| Crystal | Space group | System | Method | Calculated HOMO-LUMO gap [eV] |
|---|---|---|---|---|
| RbNa5As2 | Immm | neutral Na vacancy (2-fold site), 32-atom cell | r²SCAN | 0.038 |